With DFT-r2SCAN, we obtain for the C–F complex (C_O–F_O) in beta-Ga2O3 (space group No. 12) an Eb (positive if bound) for C_O× + F_O• → (C_O–F_O)• of 0.12 eV and an Eb (positive if bound) for C_O′′ + F_O• → (C_O–F_O)′ of 1.47 eV.
With r²SCAN+rVV10 with HSE06 band edges, we obtain for Cl incorporated on the O sublattice in C14H13N5O5 (space group No. 2) (site multiplicity 2, Wyckoff letter i, coordinates 0.38, 0.73, 0.93) a transition level ε(+/0) measured from the VBM of 0.89 eV, a transition level ε(+/0) measured down from the CBM of 1.68 eV, a transition level ε(0/−) measured from the VBM of 1.76 eV and a transition level ε(0/−) measured down from the CBM of 0.81 eV.
With DFT-HSE06, we obtain for BaCaSiS4(010) surface (space group No. 11) (a half layer of S termination above BaCaSiS2, from the bulk band edges) an EA of 3.00 eV.
Calculations on La2IrIn8(113) surface (space group No. 123) (2 In termination above LaIn) with DFT-r2SCAN yield a surface relaxation Δz of the outer In atoms (relative to the slab center, outward positive) of -0.01 angstrom.
With PBE0, we obtain for the Hf–Sn complex (Hf_Si–Sn_Si) in α-quartz SiO2 (space group No. 154) an Eb (positive if bound) for Hf_Si× + Sn_Si× → (Hf_Si–Sn_Si)× of -0.23 eV.
With DFT-HSE06, we obtain for CuInSnSe4(001) surface (space group No. 82) (2 Se termination above CuIn, from the bulk band edges) an EA of 4.66 eV.
With r²SCAN+rVV10 with HSE06 band edges, we obtain for a vacancy on the Te sublattice in Dy4Te3S4 (space group No. 12) (4i site at (0.37, 0, 0.63), under the growth conditions most favorable for the defect) (remark: further charges may be stable) a formation energy E_f of the defect with charge 0 for a Fermi level at the top of the valence band of 0.26 eV, a formation energy E_f of the defect with charge -1 for a Fermi level at the top of the valence band of 2.06 eV and a formation energy E_f of the defect with charge -2 for a Fermi level at the top of the valence band of 3.75 eV.
Calculations on CoNbO4(100) surface (space group No. 12) (O termination above Nb, from the bulk band edges) with r²SCAN+U yield an ionization potential of 9.75 eV.
With DFT-r2SCAN, we obtain for TiTa4W3(011) surface (space group No. 47) (TiTa termination above TaW) an E_vac − EF of 3.58 eV.
Calculations on SrCrP2O7(001) surface (space group No. 14) (O termination above Sr, from the bulk band edges) with DFT-HSE06 yield an EA of 0.89 eV.
With DFT-r2SCAN, we obtain for CaGaN(110) surface (space group No. 129) (CaGaN termination above CaGaN) a surface energy σ of 0.63 J/m².
Calculations on the (11-20) surface of BaZnMnF6 (space group P312) (ending in F over F and F) with r²SCAN+U yield a surface energy σ of 0.53 J/m².
Calculations on the (10-1) surface of CsYMo2O8 (space group P2/c) (ending in half a plane of O over O, from the bulk band edges) with DFT-r2SCAN yield an ionization potential of 7.72 eV.
Calculations on Mn2RuTe6 (space group No. 162) with r²SCAN+rVV10 yield a calculated monolayer energy gap of 0.00 eV.
With PBE0, we obtain for the Ti–H complex (Ti_Al–H_i) in wurtzite AlN an Eb (positive if bound) for Ti_Al• + H_i• → (Ti_Al–H_i)•• of -0.59 eV, an Eb (positive if bound) for Ti_Al• + H_i′ → (Ti_Al–H_i)× of 1.33 eV, an Eb (positive if bound) for Ti_Al× + H_i′ → (Ti_Al–H_i)′ of 0.73 eV and an Eb (positive if bound) for Ti_Al′ + H_i′ → (Ti_Al–H_i)′′ of 0.09 eV.
Calculations on Bi2MnSe4(001) surface (space group No. 12) (Se termination above Bi, from the bulk band edges) with DFT-HSE06 yield an ionization potential of 5.18 eV.
Calculations on Sn incorporated on the Bi sublattice in perovskite BiInO3 (space group No. 33) (under the most favorable growth conditions for the defect) with r²SCAN with HSE06 band edges yield a defect formation energy E^f for a mid-gap Fermi level of 1.39 eV.
With r²SCAN with HSE06 band edges, we obtain for N incorporated on the O sublattice in Pr2(HPO3)3·H2O (space group No. 14) (4e (0.34, 0.12, 0.8)) a zero-phonon line for electron capture in charge state 0 of 4.10 eV, a reorganization energy for electron capture by the q = 0 defect of 1.44 eV, an Eem (radiative e⁻ capture, initial charge 0) of 2.66 eV and an emission bandwidth at 300 K for electron capture by a center of charge 0 of 0.82 eV.
Calculations on Al incorporated on the Si sublattice in wurtz-stannite Cu2HgSiSe4 (under the most favorable growth conditions for the defect) with r²SCAN with HSE06 band edges yield a defect formation energy E^f for a mid-gap Fermi level of 0.28 eV.
Calculations on Ba4TeSe2S(001) surface (space group No. 74) (Ba2TeSe termination above Ba2SeS, from the bulk band edges) with DFT-HSE06 yield an EA of 2.54 eV.
With DFT-r2SCAN, we obtain for perovskite CuSeO3(001) surface (O termination above 2 O) an unoccupied surface-state position below the conduction band edge of 0.11 eV and a direction-averaged surface stress (tensile positive) of 0.0 N/m.
Calculations on migration of the Ca vacancy in bcc Ca (path: the easiest) with r²SCAN on a learned potential's paths yield a migration energy barrier of 0.16 eV.
With r²SCAN+rVV10, we obtain for a neutral vacancy on the Na sublattice in Na2Se2 (space group No. 194) (Na-rich chemical potential, lattice site 2c, frac. coords. [1/3, 2/3, 0.25]) an E_f of 2.70 eV.
With r²SCAN+rVV10, we obtain for Ca2PtAl (space group R3m) a density of states at the Fermi level with spin-orbit coupling of 0.70 per eV per atom and a cohesive energy Ec including the spin-orbit interaction of 4.12 eV per atom.
With DFT-r2SCAN, we obtain for BiRu2O6(0001) surface (space group No. 162) (a half layer of Bi termination above 3 O) a surface energy σ of 0.66 J/m².
With r²SCAN+rVV10 with HSE06 band edges, we obtain for SbAsTeSe2 (space group No. 160) a p-type doping limit above the VBM of -0.23 eV and an n-type doping limit below the CBM of 0.29 eV.
Calculations on a neutral vacancy on the As sublattice in luzonite-type In3GaAs4 (space group No. 215) (As-rich regime) with r²SCAN+rVV10 yield an E_f of 2.45 eV.
With r²SCAN+rVV10 with HSE06 band edges, we obtain for C incorporated on the As sublattice in ZnSnSbAs (space group No. 9) (under the most favorable growth conditions for the defect) a formation energy E_f of the defect with charge 0 for a Fermi level at the top of the valence band of 2.52 eV and a formation energy E_f of the defect with charge -1 for a Fermi level at the top of the valence band of 2.53 eV.
Calculations on Ca3Ir4Si4(110) surface (space group No. 217) (a half layer of Ca termination above Si) with DFT-r2SCAN yield an E_vac − EF of 3.15 eV.
Calculations on the (110) surface of Ag2Al2TeS3 (space group C2) (ending in Ag over S, from the bulk band edges) with DFT-r2SCAN yield an ionization potential of 5.74 eV.
Calculations on O vacancy in K2ZrGe2O7 (space group C2/c) (site 4e at 0 0.14 0.25) with r²SCAN with HSE06 band edges (remark: further charges may be stable) yield a transition level ε(2+/0) measured from the VBM of 2.73 eV and a transition level ε(2+/0) measured down from the CBM of 3.21 eV.
Calculations on a H interstitial in HfZrO4 (space group No. 115) with DD-RSH-CAM yield a transition level ε(+/−) measured from the VBM of 4.70 eV and a transition level ε(+/−) measured down from the CBM of 2.24 eV.